Within r²SCAN, SrCu2 (space group P6/mmm) is found to have a shear modulus of 24 GPa and a Young's modulus of 63 GPa.

Within r²SCAN, MnGa2 (space group P4/mmm) is found to have a shear modulus of 45 GPa and a Young's modulus of 114 GPa.